Calculated properties

At the HSE06 level, Si₂SO₃ [C2, No. 5] (C2 site ordering, fraction of unlike pairs = 54%) shows a cell length a of 8.901 Å, a cell length b of 4.898 Å, a lattice constant c of 5.420 Å, a ρ of 2.223 g/cm³ and a ⟨d_NN⟩ of 1.696 Å.
According to HSE06, RuPtAl₂ [Fmm2, No. 42] has an electronic density of states near the Fermi level (within about 0.4 eV) of 0.161 states/eV per atom.